Calculated properties

Formula, Case, Functional, Remark, Result
"bare, distorted (100) surface of cubic TaN", "Cl atom (bonded to Ta of the surface; one of 3 alike) of reacted SnCl4 (split into Cl2Sn (on Ta) and 2 × Cl (on Ta)), adsorbate coverage of 0.65 per nm²", r²SCAN ΔSCF on r²SCAN+rVV10 geometries, "not checked against measurements; the thin slab distorts; the surface is metastable, as it has a lower form; the slab is probably too thin, so it may be 0.4 eV off; other products may be lower", "BE(Cl 2p3/2) + Φ(adsorbate-free surface) − BE(Cl 2p3/2, Cl bonded to Sn in SnCl4 gas) -4.45 eV; Cl 2p3/2 BE shift, initial-state part (adsorbate-free surface WF added, reference: Cl bonded to Sn in gas-phase SnCl4) -2.20 eV; electronic relaxation part of the work-function-corrected chlorine 2p3/2 XPS shift vs. Cl attached to Sn in SnCl4 vapour (Φ of the adsorbate-free surface added) -2.25 eV"
pristine monoclinic HfO2(-111), "Cl atom (bonded to 2 Hf of the surface) of the adsorbed product of the step ZrCl4 → ZrCl3* + Cl*, adsorbate coverage of 0.76 per nm²", HSE06 ΔSCF on r²SCAN+rVV10 geometries, not checked against measurements; the product may have lower forms, "E_B(Cl 2p3/2) − E_B(Cl 2p3/2, Cl bonded to Zr in ZrCl4 gas) -2.62 eV"